First-principles data

Formula, Space group, Method, Mean electron mass [electron masses]
Cd₄ZnF₁₀, #166, DFT-r2SCAN, 0.43